Computed values

Compound; System; Theory; Remark; Result
amorphous SiO2 with 4.1 OH per nm²; "band of the N-C stretch of CH2 bonded to C and N (mixed with the N-C stretch of CH3 bonded to N; one mode per cell) at the reacting site before the step O-H* + (O)2Hf(NEtMe)2* → (O)3Hf(NEtMe)* + HNEtMe (earlier: Hf(NEtMe)4 binds at O-H and loses NEtMe as HNEtMe, then the grafted group loses NEtMe as HNEtMe to another O-H), 1.5 nm² cell"; rev-vdW-DF2; "such values missed their lab check in r2SCAN+rVV10; one small patch, and a learned potential made the glass"; band position (harmonic approximation) 1131 cm⁻¹
m-hafnium dioxide; Ti-N pair (Ti(Hf)–Nᵢ), spin-polarized, total moment 0 μB at charge state +1 and 1 μB at charge state 0, not the lowest-energy structure but a metastable one at charge state +1; DFT (r2SCAN); "one charge is never the lowest (negative U); such values missed their lab check"; emission FWHM at 0 K for electron capture in charge state +1 0.56 eV